At the r²SCAN with HSE06 band edges level, aluminum-site nickel (Ni_Al) in Al7N8Sc [Cm] (chemically ordered alloy, 2a site, 4 N neighbors, mean bond length 1.91 Å) (remark: less sure for a partly filled d or f shell; a charge may not be stable; an unsure finite-size correction; the host's gap may be too narrow; this method missed its lab check) shows a transition level above valence band (-2/-3) of 5.31 eV and a transition level below conduction band (-2/-3) of 0.04 eV.

At the HISS level, the titanium interstitial (Ti_i) in GaN (total magnetic moment 0 μB for q = +4 and 1 μB for q = +3) (remark: an unsure charge correction; this method missed its lab check) shows a transition level above valence band (+4/+3) of 0.74 eV and a transition level below conduction band (+4/+3) of 3.32 eV.

At the r²SCAN+rVV10 level, vanadium on Zr's site in free-standing monolayer 1T-ZrS2 (remark: one charge is never the lowest in HSE06 (negative U); such values missed their lab check) shows a transition level above valence band (+2/+1) of -0.49 eV, a transition level below conduction band (+2/+1) of 2.03 eV, a transition level relative to the vacuum level (+2/+1) of -7.29 eV, a transition level above valence band (+1/0) of 0.20 eV, a transition level below conduction band (+1/0) of 1.34 eV and a transition level relative to the vacuum level (+1/0) of -6.60 eV.

According to r²SCAN+rVV10, Ir on Mo's site in free-standing monolayer 2H-MoSe2 (remark: such values missed their lab check) has a transition level above valence band (0/-1) of 1.45 eV, a transition level below conduction band (0/-1) of 0.12 eV, a transition level relative to the vacuum level (0/-1) of -4.13 eV, a transition level above valence band (-1/-2) of 2.14 eV, a transition level below conduction band (-1/-2) of -0.57 eV and a transition level relative to the vacuum level (-1/-2) of -3.44 eV.

According to r²SCAN+rVV10 with HSE06 band edges, tungsten-site boron (B_W) in 2H-Se2W [P63/mmc] (remark: this method missed its lab check) has a transition level above valence band (0/-1) of 0.62 eV, a transition level below conduction band (0/-1) of 0.88 eV, a transition level above valence band (-1/-2) of 1.07 eV and a transition level below conduction band (-1/-2) of 0.44 eV.

At the HISS level, nitrogen-site arsenic (As_N) in beta-N4Si3 (N site with Si coordination number 3 and average bond distance 1.74 Å, supercell moment 1 μB for charge +1, 0 μB for charge 0, metastable atomic arrangement for charge +1) (remark: one charge is never the lowest (negative U); this method missed its lab check) shows a transition level above valence band (+1/0) of 1.21 eV and a transition level below conduction band (+1/0) of 5.42 eV.

At the G0W0 from r²SCAN + r²SCAN relaxation energies level, germanium-site platinum (Pt_Ge) in GeSi3 [P-4m2] (ordered alloy) (remark: spin-orbit coupling matters here, and is left out; less sure for a partly filled d or f shell; a charge may not be stable; not converged with the cell's size; not checked against measurements) shows a transition level above valence band (0/-1) of 0.90 eV.

According to HSE06, N on O's site in amorphous In-Ga oxide (In:Ga = 1:2) (at an O site originally bonded to Ga at 1.86 Å, Ga at 1.87 Å, Ga at 2.06 Å) (remark: a learned potential made the glass; not checked against measurements, and a related check on crystals missed; one site in one model) has a transition level above valence band (+1/-1) of 1.78 eV.

At the r²SCAN with HSE06 band edges level, the zinc interstitial (Zn_i) in rutile F2Mg (remark: a lower state may be missing; the guest may have taken a host atom's site; an unsure finite-size correction; the host's gap may be too narrow) shows a transition level above valence band (+2/0) of 6.48 eV and a transition level below conduction band (+2/0) of 2.99 eV.

At the HISS level, an oxygen vacancy defect adjacent to gallium-site tin (v_O–Sn_Ga) in GaInO4Zn [P2/m] (cation-ordered structure, O site coordinated by 2 Ga + 2 Zn (mean distance 1.99 Å), total magnetic moment 1 μB for q = +2 and 0 μB for q = +1) (remark: one charge is never the lowest (negative U); the pair isn't bound at some charges; this method missed its lab check) shows a transition level above valence band (+2/+1) of 1.63 eV and a transition level below conduction band (+2/+1) of 2.42 eV.

At the r²SCAN with HSE06 band edges level, nitrogen-site silicon (Si_N) in AlN (remark: an unsure finite-size correction; may be too deep; the host's gap may be too narrow; this method missed its lab check) shows a transition level above valence band (+5/+3) of 1.43 eV, a transition level below conduction band (+5/+3) of 4.17 eV, a transition level above valence band (+3/+2) of 1.46 eV and a transition level below conduction band (+3/+2) of 4.14 eV.

According to G0W0 from r²SCAN + r²SCAN relaxation energies, interstitial As in zinc-blende GaP [F-43m] (remark: a lower state may be missing; a charge may not be stable; an unsure finite-size correction; the guest may have taken a host atom's site; not converged with the cell's size; not checked against measurements) has a transition level above valence band (+3/+2) of 0.06 eV.

At the r²SCAN with HSE06 band edges level, silicon-site zinc (Zn_Si) in zinc-blende GeSi shows a transition level above valence band (-1/-2) of 0.48 eV and a transition level below conduction band (-1/-2) of 0.62 eV.

At the r2SCAN level, N on O's site in amorphous In-Ga-Zn oxide (In:Ga:Zn = 4:1:1) (at an O site originally bonded to In at 2.04 Å, In at 2.09 Å, In at 2.12 Å) (remark: a learned potential made the glass; not checked against measurements, and a related check on crystals missed; one site in one model) shows a transition level above valence band (+1/-1) of 1.08 eV.

At the DD-RSH-CAM level, aluminum-site molybdenum (Mo_Al) in α-Al2O3 (remark: less sure for a partly filled d or f shell; the host's gap may be too wide) shows a transition level above valence band (0/-1) of 8.05 eV and a transition level below conduction band (0/-1) of 1.93 eV.

At the r²SCAN with HSE06 band edges level, interstitial F in anatase TiO2 [I41/amd] (remark: a lower state may be missing; a charge may not be stable; the carriers may be the host's own; the host's gap is unsure; the carriers probably lie mostly on the host's atoms; the guest may have taken a host atom's site) shows a transition level above valence band (+3/+2) of 0.24 eV and a transition level below conduction band (+3/+2) of 3.39 eV.

According to HSE06, the tantalum interstitial (Ta_i) in Si (total magnetic moment 3 μB for q = +2 and 2 μB for q = +1) (remark: the spin is unsure) has a transition level above valence band (+2/+1) of 0.27 eV and a transition level below conduction band (+2/+1) of 0.87 eV. As measured, Si (Fd-3m) has a defect level above the valence band of 0.19 eV (single crystal, for Ta, double donor, interstitial Ta, DLTS) and a defect level above the valence band of 0.24 eV (for Ta, double donor, interstitial).

According to rev-vdW-DF2, an adatom of Au on free-standing monolayer MoS2 (2H) under 4% biaxial tension (remark: such values missed their lab check) has a transition level above valence band (+1/0) of 0.19 eV, a transition level below conduction band (+1/0) of 0.72 eV and a transition level relative to the vacuum level (+1/0) of -5.75 eV.

At the DD-RSH-CAM + a hydrogenic model with r²SCAN's band mass level, the silver interstitial (Ag_i) in AsIn (remark: a lower state may be missing; spin-orbit coupling matters here, and is left out; less sure for a partly filled d or f shell; this method missed its lab check) shows a transition level above valence band (+1/0) of 0.53 eV and a transition level below conduction band (+1/0) of 0.00 eV.

At the HSE06 level, the fluorine interstitial (F_i) in bixbyite In2O3 [Ia-3] (energetically preferred configuration in each charge state) (remark: not checked against measurements) shows a transition level above valence band (0/-1) of 0.99 eV, a pressure coefficient of the transition level's height above the valence band (0/-1) of -9 meV/GPa and a pressure coefficient of the transition level's depth below the conduction band (0/-1) of 46 meV/GPa.

At the r²SCAN+rVV10 level, Fe substitutional at the Hf site of freestanding single-layer 1T-HfS2 (remark: the carrier is lower when delocalised; such values missed their lab check) shows a transition level above valence band (+2/+1) of -0.93 eV, a transition level below conduction band (+2/+1) of 2.55 eV and a transition level relative to the vacuum level (+2/+1) of -7.63 eV.

At the HSE06 level, nitrogen incorporated in place of oxygen in an amorphous oxide of In, Ga and Zn in the atomic ratio 5:1:3 (where the removed O had bonds to Ga (1.92 Å), Zn (2.14 Å) and In (2.26 and 2.28 Å)) (remark: a learned potential made the glass; not checked against measurements, and a related check on crystals missed; one site in one model) shows a transition level above valence band (+1/-1) of 1.49 eV.

At the DD-RSH-CAM level, fluorine-site nitrogen (N_F) in CaF2 [Fm-3m] (remark: the host's gap may be too wide) shows a transition level above valence band (+2/+1) of 5.00 eV, a transition level below conduction band (+2/+1) of 8.35 eV, a transition level above valence band (+1/0) of 6.05 eV, a transition level below conduction band (+1/0) of 7.29 eV, a transition level above valence band (0/-1) of 8.92 eV and a transition level below conduction band (0/-1) of 4.43 eV.

According to r2SCAN, carbon-site oxygen (O_C) in zinc-blende CSi (energetically preferred configuration in each charge state) (remark: not checked against measurements) has a transition level above valence band (+2/+1) of 1.53 eV, a pressure coefficient of the transition level's height above the valence band (+2/+1) of 3 meV/GPa and a pressure coefficient of the transition level's depth below the conduction band (+2/+1) of -5 meV/GPa.